{"formula": "In2Ga5AlAs8", "sg": "P3m1", "case": "in the In2Ga5AlP8 lattice", "xc": "PBEsol", "calculated E_gap [eV]": 0.2}
{"formula": "Cs2SnCl3I", "sg": "I4mm", "xc": "PBEsol", "bulk elastic modulus [GPa]": 15}
{"formula": "HfPdAgAl", "sg": "F-43m", "xc": "sX-LDA", "calculated E_gap [eV]": 0.0}
{"formula": "Pb3ZnSe3Te", "sg": "R3m", "case": "on the lattice of Pb3CdSe3Te", "xc": "r2SCAN", "calculated minimum direct energy gap [eV]": 0.773}
{"formula": "InMnP", "sg": "P4/nmm", "case": "in the MgMnP lattice", "xc": "LDA", "remark": "doubtful: it relaxed to a cell whose proportions differ from the given one's by over 8%", "electronic density of states near the Fermi level (within about 0.2 eV) [states/eV per atom]": 1.005, "maximum local spin moment [μ_B]": 0.000}
{"formula": "Sn4SSe2Te", "sg": "R3m", "xc": "SOGGA11", "E_form [eV/atom]": -0.4}
{"formula": "Mn5Sn", "sg": "Cmmm", "xc": "PET-OMat-S (machine-learned potential)", "volume [Å^3/atom]": 13}
{"formula": "Li2GeSe3", "sg": "Imm2", "xc": "PET-OMAD-S (machine-learned potential)", "remark": "without LO-TO splitting", "highest optical phonon frequency at Γ [1/cm]": 370}